iodine(V) oxide (I2O5) [Pbcn, #60] by r2SCAN+D4 → minimum optical phonon frequency at q = 0 33 1/cm, maximum zone-center phonon frequency with LO-TO splitting 883 1/cm, lowest principal value of static εr 7.96
RbSbS2 [C2/c, #15] by r2SCAN+rVV10 → minimum optical phonon frequency at q = 0 38 1/cm, maximum zone-center phonon frequency with LO-TO splitting 348 1/cm
InTeI [P2_1/c, #14] by r2SCAN+rVV10 → minimum optical phonon frequency at q = 0 25 1/cm, maximum zone-center phonon frequency with LO-TO splitting 199 1/cm
NaLi2AlF6 [R-3] by r2SCAN+rVV10 → minimum optical phonon frequency at q = 0 138 1/cm, maximum zone-center phonon frequency with LO-TO splitting 718 1/cm
MgGa2I4 [C2/m, #12] by r2SCAN+rVV10 → minimum optical phonon frequency at q = 0 45 1/cm, maximum zone-center phonon frequency with LO-TO splitting 246 1/cm, lowest principal value of static εr 9.49
Ca3Mg2P8 [C2/m, #12] by r2SCAN+rVV10 → minimum optical phonon frequency at q = 0 116 1/cm, maximum zone-center phonon frequency with LO-TO splitting 505 1/cm
Au3NbSe4 [P-43m, #215] by r2SCAN+rVV10 → minimum optical phonon frequency at q = 0 27 1/cm, maximum zone-center phonon frequency with LO-TO splitting 266 1/cm
Cs2Pb2ClF5 [Imm2] by r2SCAN+rVV10 → minimum optical phonon frequency at q = 0 38 1/cm, maximum zone-center phonon frequency with LO-TO splitting 409 1/cm, average frequency of the IR-active modes 70 1/cm
antifluorite disodium sulfide by r2SCAN+rVV10 → minimum optical phonon frequency at q = 0 196 1/cm, maximum zone-center phonon frequency with LO-TO splitting 300 1/cm, average frequency of the IR-active modes 218 1/cm
Fr2NaAsI6 [Fm-3m, #225] by r2SCAN+rVV10 → minimum optical phonon frequency at q = 0 8 1/cm, maximum zone-center phonon frequency with LO-TO splitting 178 1/cm
NbS2ICl [P-1, #2] by r2SCAN+rVV10 → minimum optical phonon frequency at q = 0 61 1/cm, maximum zone-center phonon frequency with LO-TO splitting 588 1/cm
Cs2S2O3·H2O [C2/m, #12] by r2SCAN+rVV10 → minimum optical phonon frequency at q = 0 40 1/cm, maximum zone-center phonon frequency with LO-TO splitting 3512 1/cm
KBe2F5 [P321, #150] by r2SCAN+rVV10 → minimum optical phonon frequency at q = 0 37 1/cm, maximum zone-center phonon frequency with LO-TO splitting 1058 1/cm
NaLiF2 [P3m1] by r2SCAN+rVV10 → minimum optical phonon frequency at q = 0 124 1/cm, maximum zone-center phonon frequency with LO-TO splitting 738 1/cm
tetragonal PbTiO3 [P4mm] by r2SCAN+rVV10 → minimum optical phonon frequency at q = 0 92 1/cm, maximum zone-center phonon frequency with LO-TO splitting 815 1/cm
Ca2(CN2)I2 [C2/m, #12] by r2SCAN+rVV10 → minimum optical phonon frequency at q = 0 53 1/cm, maximum zone-center phonon frequency with LO-TO splitting 2105 1/cm
NaNbO3 [Pmc21] by r2SCAN+rVV10 → minimum optical phonon frequency at q = 0 52 1/cm, maximum zone-center phonon frequency with LO-TO splitting 919 1/cm
TlTaBr6Cl2 [P-1] by r2SCAN+rVV10 → minimum optical phonon frequency at q = 0 -5 1/cm, maximum zone-center phonon frequency with LO-TO splitting 361 1/cm
CaI3(SCN) [Pmn21] by r2SCAN+rVV10 → minimum optical phonon frequency at q = 0 28 1/cm, maximum zone-center phonon frequency with LO-TO splitting 2189 1/cm
sulvanite (Cu3VS4) by r2SCAN+rVV10 → minimum optical phonon frequency at q = 0 92 1/cm, highest phonon frequency 459 1/cm
K2AuSb [Cmcm] by r2SCAN+rVV10 → minimum optical phonon frequency at q = 0 36 1/cm, maximum zone-center phonon frequency with LO-TO splitting 191 1/cm, average frequency of the IR-active modes 64 1/cm
anti-Ruddlesden-Popper Sr4Sb2O by r2SCAN+rVV10 → minimum optical phonon frequency at q = 0 11 1/cm, maximum zone-center phonon frequency with LO-TO splitting 348 1/cm, average frequency of the IR-active modes 11 1/cm
Rb3GeS3 [C2/m, #12] by r2SCAN+rVV10 → minimum optical phonon frequency at q = 0 43 1/cm, maximum zone-center phonon frequency with LO-TO splitting 403 1/cm
Ge2TeI2 [R-3m] by r2SCAN+rVV10 → minimum optical phonon frequency at q = 0 -38 1/cm, maximum zone-center phonon frequency with LO-TO splitting 178 1/cm
Sn3Se2Br2 [R-3m] by r2SCAN+rVV10 → minimum optical phonon frequency at q = 0 8 1/cm, maximum zone-center phonon frequency with LO-TO splitting 169 1/cm, average frequency of the IR-active modes 8 1/cm
Cs2MoO2S2 [C2/c, #15] by r2SCAN+rVV10 → minimum optical phonon frequency at q = 0 26 1/cm, maximum zone-center phonon frequency with LO-TO splitting 911 1/cm
NaZnP [P63/mmc] by r2SCAN+rVV10 → minimum optical phonon frequency at q = 0 68 1/cm, maximum zone-center phonon frequency with LO-TO splitting 395 1/cm, average frequency of the IR-active modes 165 1/cm
kalsilite (KAlSiO4) [P6_3, #173] by r2SCAN+rVV10 → minimum optical phonon frequency at q = 0 58 1/cm, maximum zone-center phonon frequency with LO-TO splitting 1137 1/cm
lithium aluminum tetrafluoride (LiAlF4) [P3_121, #152] by r2SCAN+rVV10 → minimum optical phonon frequency at q = 0 21 1/cm, maximum zone-center phonon frequency with LO-TO splitting 855 1/cm
Na2AgAs [Cmcm, #63] by r2SCAN+rVV10 → minimum optical phonon frequency at q = 0 64 1/cm, maximum zone-center phonon frequency with LO-TO splitting 259 1/cm
Li2HgOCl2 [Cmc2_1, #36] by r2SCAN+rVV10 → minimum optical phonon frequency at q = 0 46 1/cm, maximum zone-center phonon frequency with LO-TO splitting 654 1/cm, average frequency of the IR-active modes 79 1/cm
zinc-blende table salt by r2SCAN+rVV10 → minimum optical phonon frequency at q = 0 209 1/cm, maximum zone-center phonon frequency with LO-TO splitting 270 1/cm, average frequency of the IR-active modes 209 1/cm